{"compound": "hexagonal lanthanum oxide", "system": "oxygen–hydrogen defect pair (Oᵢ–Hᵢ), charge -1, at a 6-fold site of O, C2h symmetry, local vibrational mode: the 5th highest of 5, mostly of atoms other than the defect's H and O", "method": "r²SCAN", "remark": "the structure may be metastable in r2SCAN; may lie within the host's longitudinal optical band", "fraction of the mode's kinetic energy on one O atom 2.54 Å from the defect O atom": 0.24, "mode KE fraction on one nearby O": 0.24, "modal KE fraction (O neighbour, 1.17 Å from defect H)": 0.04, "fractional contribution of the defect's oxygen atom to the kinetic energy of the mode": 0.04}
{"compound": "o-hafnium oxide", "space_group": "Pca2₁, orthorhombic", "system": "oxygen–zirconium defect pair (Oᵢ–Zr_Hf), charge 0, at a 3-fold site of O, C1 symmetry, local vibrational mode: the only one, mainly a stretch of O-O", "method": "r²SCAN", "fractional contribution of the defect's oxygen atom to the kinetic energy of the mode": 0.54, "fraction of the mode's kinetic energy on one O atom 1.45 Å from the defect O atom": 0.44}
{"compound": "wurtzite GaN", "space_group": "P63mc", "system": "Fe on Ga's site next to interstitial Be, charge +2, Cs symmetry, local vibrational mode: the 5th highest of 5, in a phonon gap", "method": "r²SCAN", "fractional contribution to the mode's kinetic energy from the larger contributor of 2 nitrogen atoms 1.68 Å from the defect's beryllium": 0.36, "fractional contribution to the mode's kinetic energy from the smaller contributor of 2 nitrogen atoms 1.68 Å from the defect's beryllium": 0.23, "fractional contribution of the defect's beryllium atom to the kinetic energy of the mode": 0.15, "modal KE fraction (N neighbour, 1.66 Å from defect Be)": 0.07, "greater of the fractional contributions to the mode kinetic energy from the 2 Ga neighbours 2.27 Å away from the Be of the defect": 0.06, "fraction of the mode's kinetic energy on a Ga atom 2.27 Å from the defect's Be atom (smaller fraction of 2 such atoms)": 0.04}
{"compound": "gallium arsenide", "system": "vacancy–beryllium defect pair (V_As–Be_Ga), charge 0, Cs symmetry, local vibrational mode: the 3rd highest of 3", "method": "r²SCAN", "fractional contribution of the defect's beryllium atom to the kinetic energy of the mode": 0.84, "fraction of the mode's kinetic energy on an As atom 2.21 Å from the defect's Be (largest fraction among 3 such atoms)": 0.03, "fractional contribution to the mode's kinetic energy from the 2nd largest contributor of 3 arsenic atoms 2.21 Å from the defect's beryllium": 0.03, "mode kinetic energy fraction on As at 2.21 Å from the defect Be atom (3rd highest value among 3 such neighbors)": 0.03, "tilt of the defect Be atom's oscillation direction away from ⟨111⟩ [deg]": 0}
{"compound": "zinc-blende InP", "space_group": "F-43m", "system": "Mg on In's site next to interstitial H, charge 0, C3v symmetry, local vibrational mode: the 3rd highest of 8, 2-fold degenerate", "method": "r²SCAN", "remark": "the cell may be too small", "fractional contribution of the defect's hydrogen atom to the kinetic energy of the mode": 0.35, "fraction of the mode's kinetic energy on a P atom 1.41 Å from the defect's H atom": 0.22, "fractional contribution of the defect's magnesium atom to the kinetic energy of the mode": 0.14, "kinetic energy fraction of the mode localised on the largest contributor of the 3 P neighbours at 2.46 Å from the defect Mg": 0.07, "mode KE fraction on one P at 2.46 Å from defect Mg (2nd highest of 3 values)": 0.07, "squared amplitude of the normalised mass-weighted eigenvector on a P atom 2.46 Å from the defect Mg, 3rd largest of 3 such values": 0.07}
{"compound": "hexagonal germanium dioxide", "system": "vacancy–phosphorus defect pair (V_O–P_Ge), charge -1, C1 symmetry, local vibrational mode: the 6th highest of 7, mostly of atoms other than the defect's P, in a phonon gap", "method": "r²SCAN", "modal KE fraction (O neighbour, 1.55 Å from defect P)": 0.36, "modal KE fraction (O neighbour, 1.58 Å from defect P)": 0.20, "modal KE fraction (O neighbour, 1.59 Å from defect P)": 0.18, "fractional contribution of the defect's phosphorus atom to the kinetic energy of the mode": 0.05, "modal KE fraction (O neighbour, 1.48 Å from defect P)": 0.03, "mode KE fraction on one nearby Ge": 0.03}
{"compound": "4H-silicon carbide", "system": "phosphorus–nitrogen defect pair (P_Si–N_C), 4H polytype, charge 0, Cs symmetry, local vibrational mode: the 2nd highest of 3, mostly of atoms other than the defect's P and N, in a phonon gap", "method": "r²SCAN", "fraction of the mode's kinetic energy on a Si atom 2.51 Å from the defect's P atom": 0.03}
{"compound": "hafnon (hafnium silicate)", "system": "phosphorus–boron defect pair (P_Si–B_Si), charge 0, Cs symmetry, local vibrational mode: the 5th highest of 6, in a phonon gap", "method": "r²SCAN", "fractional contribution of the defect's boron atom to the kinetic energy of the mode": 0.68, "fraction of the mode's kinetic energy on an O atom 1.51 Å from the defect's B (largest fraction among 4 such atoms)": 0.08, "fractional contribution to the mode's kinetic energy from the 2nd largest contributor of 4 oxygen atoms 1.51 Å from the defect's boron": 0.04, "mode kinetic energy fraction on O at 1.51 Å from the defect B atom (3rd highest value among 4 such neighbors)": 0.03, "weight in the mode's kinetic energy distribution (KED) of a single O at 1.51 Å from the defect B, 4th highest of 4 such atoms": 0.03, "angle between the c axis and the displacement of the defect B atom [deg]": 78}